Simulation summary

According to r2SCAN, Hf2Mn3Si (hafnium manganese silicide) (C2/m, #12) has an elastic constant (C44) of 104 GPa, an elastic constant (C55) of 96.1 GPa, an elastic constant (C66) of 103 GPa, an elastic constant (C15) of -7.6 GPa, an elastic constant (C25) of 1.4 GPa and an elastic constant (C35) of 1.5 GPa.
According to r2SCAN, Hf4AlC2Bi (P-6m2) has a unscreened plasma energy of free electrons of 4.47 eV, a least unscreened plasma energy over polarisations of 1.95 eV, a lowest plasmon of 18.74 eV, a sunlight absorbed by an opaque piece of 43 %, a daylight through a 10 nm film of 28 % and a width of hyperbolic range of 0.00 eV.
According to r2SCAN, the La-Ni-Al compound LaNi4Al (P-6m2, #187) has a colour CIELAB (L*) of 81, a colour CIELAB (a*) of 1, a colour CIELAB (b*) of 7 and a colour CIELAB (C*) of 7.
At the r2SCAN level, SrZn2P2 (strontium zinc phosphide) (P-3m1, #164) shows a gap slope with pressure of -14.2 meV/GPa, a calculated gap slope with log volume of 1.00 eV, a calculated least direct gap slope with log volume of -2.58 eV and a hydrostatic bulk modulus of 70.2 GPa.
At the r2SCAN level, Mg14ZnBi (P-6m2) shows a formation energy of -0.01 eV/atom.
According to r2SCAN, the Y-Cu-Sn compound Y3Cu4Sn4 (Immm, #71) has a nearest neighbours (Cu–Cu) of 2.58 Å, a nearest neighbours (Cu–Sn) of 2.61 Å and a nearest neighbours (Y–Sn) of 3.04 Å.
At the r2SCAN+rVV10 level, Ba5 In4 S7 Te4 (Imm2, #44) shows a bulk over shear modulus of 2.14, a longitudinal sound speed of 3.47 km/s, a transverse sound speed of 1.86 km/s, a mean sound speed of 2.08 km/s, a Debye temperature of 196 K and a minimum lattice thermal conductivity of 0.40 W/(m K).
At the r2SCAN level, LaFeGeSi (P21/m) shows an electrons per atom (filled shells, Ge 4s) of 1.4, a band centre from the Fermi level (filled shells, Ge 4s) of -8.61 eV, an electrons per atom (filled shells, Ge 4p) of 2.8, a band centre from the Fermi level (filled shells, Ge 4p) of -2.75 eV, an electrons per atom (filled shells, Si 3p) of 2.9 and a band centre from the Fermi level (filled shells, Si 3p) of -3.50 eV.
According to r2SCAN+U+rVV10, TlCuHgCl5 (thallium copper mercury chloride) (C2/c, #15) has a nearest neighbours (Cu–Cl) of 2.24 Å, a nearest neighbours (Hg–Cl) of 2.51 Å and a nearest neighbours (Tl–Cl) of 3.15 Å.
At the r2SCAN+rVV10 level, NbS3 (P21/c) shows a formation energy of -0.95 eV/atom.
According to r2SCAN, the Sc-Pt-Ga compound Sc4PtGa3 (P4/mmm, #123) has a calculated band gap with spin-orbit coupling of 0.00 eV.
According to r2SCAN, the Fe-Ni-Rh compound FeNi7Rh2 (P-1, #2) has an electrons per atom (filled shells, Fe 3d) of 6.5, a band centre from the Fermi level (filled shells, Fe 3d) of -3.54 eV, an electrons per atom (filled shells, Ni 3d) of 8.8, a band centre from the Fermi level (filled shells, Ni 3d) of -2.26 eV, an electrons per atom (filled shells, Rh 4d) of 8.4 and a band centre from the Fermi level (filled shells, Rh 4d) of -3.21 eV.